First-principles data

PBE0 gives a vacancy–Ti defect pair (VHf–TiHf) in monoclinic hafnium dioxide [P2_1/c, No. 14] (remark: Ti_Hf–v_Hf(-4) may not be converged; Ti_Hf–v_Hf can rearrange into a lower defect; v_Hf(-4) may not be converged) an Eb (> 0 is attractive) for Ti_Hf⁰ + V_Hf⁴⁻ ⇌ (Ti_Hf-V_Hf)⁴⁻ of 0.67 eV.
PBE0 predicts that S on O's site next to Ti on Ga's site in β-Ga2O3 [C2/m] has an Eb (> 0 is attractive) for S_O²⁺ + Ti_Ga⁺ ⇌ (S_O-Ti_Ga)³⁺ of -0.85 eV, an Eb (> 0 is attractive) for S_O⁰ + Ti_Ga⁺ ⇌ (S_O-Ti_Ga)⁺ of -0.33 eV and an Eb (> 0 is attractive) for S_O⁰ + Ti_Ga⁰ ⇌ (S_O-Ti_Ga)⁰ of -0.18 eV.
PBE0 predicts that a vacancy–Ta defect pair (VO–TaHf) in ordered Hf0.5Zr0.5O2 [Pc, No. 7] (ordered mixed crystal) has an Eb (> 0 is attractive) for Ta_Hf⁺ + V_O²⁺ ⇌ (Ta_Hf-V_O)³⁺ of -0.02 eV, an Eb (> 0 is attractive) for Ta_Hf⁺ + V_O⁰ ⇌ (Ta_Hf-V_O)⁺ of 0.46 eV, an Eb (> 0 is attractive) for Ta_Hf⁰ + V_O⁰ ⇌ (Ta_Hf-V_O)⁰ of 0.58 eV, an Eb (> 0 is attractive) for Ta_Hf⁻ + V_O⁰ ⇌ (Ta_Hf-V_O)⁻ of 0.84 eV and an Eb (> 0 is attractive) for Ta_Hf⁻ + V_O⁻ ⇌ (Ta_Hf-V_O)²⁻ of 1.08 eV.
PBE0 gives a F–Al defect pair (F_i–Al_Zr) in baddeleyite (zirconium oxide) (remark: Al_Zr–F_i can rearrange into a lower defect; F_i can rearrange into a lower defect) an Eb (> 0 is attractive) for Al_Zr⁻ + F_i⁻ ⇌ (Al_Zr-F_i)²⁻ of 0.14 eV.
HSE06 gives a C–B defect pair (CSi–BSi) in alpha-quartz silicon dioxide (remark: some electrons of C_Si(-2) may be the host's own; the host may rearrange around C_Si(-2)) an Eb (> 0 is attractive) for Fermi level at the conduction band minimum of -0.49 eV.
r2SCAN gives a vacancy–Si defect pair (VN–SiGa) in wurtzite gallium(III) nitride (remark: Si_Ga–v_N(+4) may not be converged) an Eb (> 0 is attractive) for Si_Ga⁺ + V_N³⁺ ⇌ (Si_Ga-V_N)⁴⁺ of -1.53 eV.
r2SCAN gives a Cl–Cl defect pair (ClO–ClO) in α-aluminium oxide an Eb (> 0 is attractive) for Cl_O⁺ + Cl_O⁺ ⇌ (Cl_O-Cl_O)²⁺ of 0.05 eV.
PBE0 gives a Ti–Si defect pair (TiHf–SiHf) in zircon-type hafnium orthosilicate (remark: Si_Hf–Ti_Hf(-4) may not be converged) an Eb (> 0 is attractive) for Si_Hf²⁻ + Ti_Hf²⁻ ⇌ (Si_Hf-Ti_Hf)⁴⁻ of -0.54 eV.
r2SCAN gives a H–Zn defect pair (H_i–Zn_Ga) in zinc blende gallium(III) arsenide an Eb (> 0 is attractive) for Zn_Ga⁻ + H_i⁺ ⇌ (Zn_Ga-H_i)⁰ of 0.72 eV.
HSE06 predicts that Ga on Al's site next to Si on Al's site in wurtzite AlN [P63mc] has an Eb (> 0 is attractive) for Fermi level at the valence band maximum of 0.03 eV, an Eb (> 0 is attractive) for Fermi level in the middle of the gap of 0.03 eV, an Eb (> 0 is attractive) for Fermi level at the conduction band minimum of 0.27 eV and an Eb (> 0 is attractive) for neutral defects of 0.03 eV.
r2SCAN predicts that a vacancy–Mg defect pair (VSi–MgSi) in 4H-silicon carbide (remark: Mg_Si–v_Si(-3) can rearrange into a lower defect; Mg_Si–v_Si can rearrange into a lower defect; v_Si can rearrange into a lower defect) has an Eb (> 0 is attractive) for Mg_Si²⁻ + V_Si⁻ ⇌ (Mg_Si-V_Si)³⁻ of -1.04 eV.
HSE06 predicts that a H–vacancy defect pair (H_i–V_In) in bixbyite indium sesquioxide (remark: the host may rearrange around v_In–H_i(+2); v_In(+2) can rearrange into a lower defect; the host may rearrange around v_In(+2)) has an Eb (> 0 is attractive) for Fermi level at the host's own trapped hole's level of 0.58 eV.
HSE06 predicts that Hf on Ge's site next to Hf on Ge's site in α-quartz GeO2 [P3121] has an Eb (> 0 is attractive) for Fermi level at the host's own trapped hole's level of 0.32 eV, an Eb (> 0 is attractive) for Fermi level in the middle of the gap of -0.15 eV, an Eb (> 0 is attractive) for Fermi level at the conduction band minimum of -0.15 eV and an Eb (> 0 is attractive) for neutral defects of -0.15 eV.
HSE06 predicts that a C–C defect pair (CSi–CSi) in diamond cubic silicon has an Eb (> 0 is attractive) for Fermi level at the valence band maximum of -1.51 eV, an Eb (> 0 is attractive) for Fermi level in the middle of the gap of -1.48 eV, an Eb (> 0 is attractive) for Fermi level at the conduction band minimum of -0.71 eV and an Eb (> 0 is attractive) for neutral defects of -1.51 eV.
HSE06 gives a Li–Li defect pair (LiZn–LiZn) in IGZO (InGaZnO4) [P2/m, No. 10] (ordered mixed crystal) (remark: the host may rearrange around Li_Zn–Li_Zn(+1); a lower state of Li_Zn–Li_Zn(+1) may be missing) an Eb (> 0 is attractive) for Fermi level at the valence band maximum of 0.33 eV.
HSE06 predicts that a Nb–N defect pair (NbMo–NS) in 2H-molybdenum(IV) sulfide [P6_3/mmc, No. 194] has an Eb (> 0 is attractive) for N_S⁰ + Nb_Mo⁻ + h⁺ ⇌ (N_S-Nb_Mo)⁰ of 0.31 eV, an Eb (> 0 is attractive) for N_S⁰ + Nb_Mo⁻ ⇌ (N_S-Nb_Mo)⁻ of 0.04 eV and an Eb (> 0 is attractive) for N_S⁻ + Nb_Mo⁻ ⇌ (N_S-Nb_Mo)²⁻ of -0.50 eV.